Task: estimate the r2SCAN on HSE06 geometries result for the (O_i + O_i) complex in monoclinic zirconia (space group P2_1/c, No. 14) (charge +1, spin 1/2, about C1 symmetry, nucleus: Zr with 8 O at 2.05 to 2.83 Å, 2.83 Å from the atom with the most spin) (remark: the isotropic part is numerically unsure by about 3 MHz; the isotropic part lacks core polarization; in a test radical the isotropic part was over 25% off the all-electron value).
Answer: isotropic component of the ⁹¹Zr hyperfine tensor -5.14 MHz

Q: What does rev-vdW-DF2 give for the Mo2N(001) slab (β phase, Mo/N termination) with Mo(NH3)Cl5 adsorbed (remark: some starts fell apart, so it may be short-lived)?
A: The shortest Mo_ads–Mo_surf distance is 2.92 angstrom, the shortest interfacial Cl–Mo bond, adsorbate Cl to surface Mo is 2.44 angstrom, the r_max(Mo–Cl), adsorbate-internal bonds is 2.55 angstrom and the Mo–N bond distance in the adsorbate is 2.27 angstrom.

Task: estimate the r2SCAN with HSE06 band edges result for an O_Si center in diamond cubic silicon (space group Fd-3m, No. 227) (remark: a further charge may be stable).
Answer: upper limit of the stable charge-state range 0.00 e and minimum stable charge state -1 e

Q: What does RPBE give for Mg on the Sc sublattice at the Σ5 (210)[001] symmetric tilt GB of Cu3Au-type Al3Sc (one solute atom per 1.12 nm²) (remark: not checked against measurements)?
A: The E_seg at the most stable segregation site, relative to a substitutional site in bulk Al3Sc (negative if bound) is -0.46 eV.